DFT results

According to CCSD(T)//ωB97X-D3(BJ), the gas-phase dissociative ionization e⁻ + BH(OMe)2 → B(OMe)2⁺ + H + 2 e⁻ (remark: not checked against measurements) has a thermochemical threshold energy at 0 K of 10.60 eV.